Simulation summary

Formula  Space group  Case  Theory  Remark  Result
Cs2AuTi9N12  P-1  -  r2SCAN meta-GGA  -  ΔHf -1.5 eV atom⁻¹
K5As4  P-1  -  r2SCAN+rVV10  -  bulk modulus B0 14 GPa
Mo4N5  P63mc, No. 186  -  r2SCAN meta-GGA  -  magnetization M 0.0 μB per atom
Mg2AsN3  Cmc21  -  QSGW  -  lowest direct quasiparticle bandgap at the QSGW level 5.73 eV
IrTiO4  Cmmm, No. 65  (010) face  r2SCAN meta-GGA  -  adsorption energy of the undissociated H2 molecule with the r²SCAN meta-GGA -0.18 eV
MnW3O12  P-1  -  r2SCAN+U  -  magnetization M 0.0 μB per atom
Al14Ca12O33  I-4, No. 82  (211) face  r2SCAN meta-GGA  -  surface formation energy 1.1 J m⁻²
Mg3Cu4TeO8  R-3m, No. 166  -  r2SCAN+rVV10  -  modulus of rigidity 53 GPa; Young's modulus (Y) 140 GPa
Cs8(NO2)(N3)7  P42cm  -  HSE06 hybrid DFT  -  bandgap calculated with spin–orbit coupling (SOC) 4.28 eV
InPt2K2  C2/c, No. 15  -  r2SCAN+rVV10  -  bulk modulus B0 47 GPa
SrHfAs2  R-3m  -  r2SCAN+rVV10  -  average volume per atom 24 Å3/atom
Cu26Na3  Cmcm, No. 63  -  r2SCAN+rVV10  -  ΔHf 0.0 eV atom⁻¹
YbBaO2  R-3m, No. 166  -  DFT-LDA  -  average volume per atom 16 Å3/atom
Be2Mo  P63/mmc, No. 194  -  r2SCAN meta-GGA  -  bulk modulus B0 206 GPa
V6Sc3C8  R-3, No. 148  (2-1-16) face  r2SCAN meta-GGA  -  vacuum work function 3.8 eV
Sc2CaSe4  R-3m, No. 166  element: Se  r2SCAN+rVV10  -  surface selenium vacancy formation energy 4.15 eV
TlInS2-III  P63/mmc  Cd on In's site  the study of a defect (r2SCAN+rVV10, against HSE06's band edges)  -  ΔEf of the defect at midgap under optimal growth conditions for its formation 0.12 eV
Ta2Co3Si  P63/mmc  -  r2SCAN meta-GGA  -  density 12.55 g/cc; energy relative to the most stable decomposition products 14 meV per atom; atomization energy per atom 6.19 eV atom⁻¹; density of states at the Fermi energy 0.91 per eV per atom
Sn3Mo4Ti4CaB12  P-3m1, No. 164  -  DFT (PBEsol)  -  ΔHf -0.7 eV atom⁻¹
NaZr3C2O2  R-3m  -  r2SCAN meta-GGA  -  ΔHf -2.0 eV atom⁻¹
TiBeZnSr4BaN6  P4/nmm, No. 129  -  HSE06 hybrid DFT  -  theoretical minimum direct band gap 1.58 eV
Ta4Au2N3  P63/mmc, No. 194  -  DFT (PBEsol)  -  magnetization M 0.0 μB per atom
InSc3Cu3Ba3O12  I222, No. 23  -  r2SCAN+U  -  density 5.75 g/cc; energy relative to the most stable decomposition products -3 meV per atom
YSmGe2  P21/m, No. 11  -  r2SCAN meta-GGA  4f moments left out  magnetization M 0.0 μB per atom